Within LAK on r2SCAN geometries, a Ga atom (bonded to 5 O; to 4 O without the defect; 3.27 Å from the defect) at an O vacancy (charge +2; the missing O was bonded to 3 Ga; nearest metals Ga at 1.8 Å, Ga at 2.1 Å, Ga at 2.3 Å, In at 2.8 Å and Ga at 3.3 Å) in amorphous In-Ga-Zn oxide (In:Ga:Zn = 1:4:1) (remark: such values missed their lab check; a learned potential made the glass; includes a lasting rearrangement of the glass) is found to have a quadrupole coupling C_Q of ⁷¹Ga of -13.5 MHz.
Within HSE06-D3(BJ)//r2SCAN+rVV10, the etch step (*N)2(*NH)Si(NH2) + HF(g) + NH3(g) → (*N)(*NH)SiF(NH2) + *NH + NH3(g) (HF breaking the Si-N back bond (to *N), with NH3 as the proton's relay) on β-Si3N4(0001) with surface densities of 6.0 NH2/nm² and 6.0 NH/nm² (1.50 nm² cell) (remark: not checked against measurements) is found to have a co-adsorption energy of both molecules before reaction (negative if bound) of -1.17 eV.
Within r²SCAN, hexagonal La3HfSb5 in P6_3/mcm (r2SCAN structure) (remark: without dispersion, so weakly bound layers or chains may lie too far apart) is found to have a product ρλ of resistivity and mean free path (constant mean free path, along a) of 77.4 ×10⁻¹⁶ Ω m², a product ρλ of resistivity and mean free path (constant mean free path, along c) of 20.3 ×10⁻¹⁶ Ω m² and a product ρλ of resistivity and mean free path (constant mean free path, from the conductivity's mean over directions) of 39.9 ×10⁻¹⁶ Ω m².
Within ωB97X-D3(BJ), gaseous SiI4⁺ (doublet, rearranged, cation of: silicon tetraiodide) is found to have a shortest Si-I distance of 2.346 Å.
One He atom in HfO2 glass (at one cell's bottleneck, in a ring of 4 Hf and 4 O atoms, centred 1.89 Å from the nearest atom of the undisturbed glass, closest contact He to O 2.09 Å, at the transition state) was studied in r2SCAN+rVV10 (remark: a learned potential made the glass; the top is approximate, as no saddle converged), where its Bader charge of He equals -0.05 e, its largest displacement of an atom of the glass equals 0.22 Å and its strain energy of the glass equals 0.24 eV.
Within PBEsol ΔSCF on r2SCAN+rVV10 geometries, a surface O atom (bonded to 3 Mo, and to Si of the adsorbate; 0.3 Å above the adsorbate-free surface's top heavy atom) beside reacted SiCl4 (split into Cl3Si (on O) and Cl (on Mo)) on O(2×1)/Mo(110) with threefold-hollow adsorption at θ_O = 0.5 (coverage 0.89 per nm²) (remark: its lab check passed, but had no case like this; other products may be lower) is found to have a core-level O 1s binding energy (from the Fermi level, calibrated to one measured line) of 532.06 eV.
Within r2SCAN + Boltzmann transport with a constant relaxation time, orthorhombic YNiAl3 in Pnma (r2SCAN structure, axes b < a < c) (remark: this method missed its lab check on Hall coefficients for a constant mean free path; a component's sign depends on the scattering that is assumed; so anisotropic that a polycrystal's value can lie far from the mean) is found to have an ordinary weak-field Hall coefficient at 295 K (negative if electron-like) (field along a) of 4.40 ×10⁻¹⁰ m³/C, an ordinary weak-field Hall coefficient at 295 K (negative if electron-like) (field along b) of 4.98 ×10⁻¹⁰ m³/C, an ordinary weak-field Hall coefficient at 295 K (negative if electron-like) (field along c) of 1.38 ×10⁻¹⁰ m³/C and an ordinary weak-field Hall coefficient at 295 K (negative if electron-like) (averaged over directions) of 3.59 ×10⁻¹⁰ m³/C.
a regular Si-Si bond near the interface of Si4O5N2 on Si(001) (0.1 Å into the amorphous Si4O5N2 from interface 2, total charge 0, reaction: Si-Si + H2 → Si-H + H-Si) was studied in HSE06 + transition-state theory with a kT/h prefactor (remark: one path at one site in one model; more than one step, with one saddle converged; not checked against measurements), where its log10 of the zero-point-corrected forward rate per second (at 125 °C) equals -13.3, its log10 of the zero-point-corrected forward rate per second (at 400 °C) equals -2.3, its log10 of the zero-point-corrected reverse rate per second (at 125 °C) equals 1.7 and its log10 of the zero-point-corrected reverse rate per second (at 400 °C) equals 6.5.
an interstitial Sc atom in amorphous hydrogenated silicon carbonitride, a-SiCN:H, containing 39 at.% H (charge +1, mean over cells) was studied in r²SCAN (remark: the glass is a bond-switching model), where its Bader charge of Sc (at the start of migration) equals 1.91 e, its net spin moment (at the start of migration) equals 0 μB, its distance from Sc to its nearest atom (at the start of migration) equals 1.98 Å and its strain energy of the glass (at the start of migration) equals 5.97 eV.
Within ωB97M(2)//PBE0-D3(BJ), the gas-phase reaction SnMe3(NHEt) → SnMe3(NH2) + C2H4 (remark: not checked against measurements) is found to have an activation enthalpy at 298 K (one step) of 258.7 kJ/mol.
Within harmonic transition-state theory on rev-vdW-DF2, Rh(cyclo-C(CH2)CHCHCHCH)* → Rh* + cyclo-C(CH2)CHCHCHCH* on Rh(211) (remark: this method missed its lab check on barriers) is found to have a log10 of the forward rate constant in s⁻¹ (200 °C) of 7.8, a log10 of the forward rate constant in s⁻¹ (300 °C) of 8.7, a log10 of the forward rate constant in s⁻¹ (400 °C) of 9.3 and a log10 of the backward rate constant in s⁻¹ (300 °C, per site at unit coverages) of 9.7.
Within ωB97M-V//ωB97X-D3(BJ), the gas-phase silylation reaction Pt(CH2CHCH2)2 + Si2H6 → Pt(CH2CHCH2)(SiH3) + SiH3CH2CHCH2 is found to have a Eckart tunneling factor at the highest transition state (100 °C) of 1, a Eckart tunneling factor at the highest transition state (200 °C) of 1, a Eckart tunneling factor at the highest transition state (300 °C) of 1 and a Eckart tunneling factor at the highest transition state (400 °C) of 1.
Within r2SCAN on HSE06 geometries, the (Ge_Si + O_i) complex in α-quartz silicon(IV) oxide (charge +1, spin 1/2, about C1 symmetry, nucleus: O with 1 O at 1.31 Å and 1 Ge at 1.93 Å, part of the defect and with the most spin) is found to have a net spin on the atom (in its Voronoi cell) of 0.486 electrons.
Within HSE06 on r2SCAN geometries, rhombohedral InGaZnO4 (R3m) with Hf substituting for 11.1% of the Ga (1.4×10²¹ dopants per cm³) (crystal with Ga and Zn in separate layers, periodic array of neutral dopants, at the undoped r2SCAN lattice, no spin-orbit coupling) (remark: this method missed its lab check) is found to have a theoretical change in the band gap on doping (between the host-like band edges) of -0.041 eV.
A surface As atom (bonded to H and 3 Ga; 0.4 Å below the adsorbate-free surface's top heavy atom) beside reacted HBr (split into Br (on Ga) and H (on As)) on bare GaAs(110) (coverage 0.74 per nm²) was studied in r2SCAN ΔSCF on r2SCAN+rVV10 geometries (remark: its lab check passed, but had no case like this; its calibration, in a metal, may not carry over; other products may be lower), where its core-level As 3d5/2 binding energy (from the vacuum level of the adsorbate-free surface, calibrated to one measured line) equals 46.51 eV.
Al-doped ferroelectric HfO2 (Pca21, 6.25% cation substitution, 1.56% of O sites vacant for charge compensation) with dopants filling adjacent (001) cation planes one after another (stress-free, Hf30Al2O63 cell) was studied in HSE (remark: not checked against measurements), where its theoretical band gap (counting any defect levels) equals 5.86 eV.